Calculated properties

SrCuAgTe2 [I-4m2]
functional: r2SCAN0
remark: doubtful: it includes the strain energy of another functional's geometry
ΔE_mix vs. I4/mmm SrAg2Te2 and I4/mmm SrCu2Te2: 32.28 meV/atom